formula, symmetry, case, method, ⁶⁹Ga quadrupole coupling constant [MHz], spin density integrated over the atom's Voronoi cell [electrons]
wurtzite GaN, P63mc, "Cu on Ga's site, charge 0, spin 1, about Cs symmetry, nucleus: Ga with 4 N at 1.94 to 1.96 Å, 3.18 Å from the atom with the most spin", DD-PBE0 on HSE06 geometries, 6.05, 0.003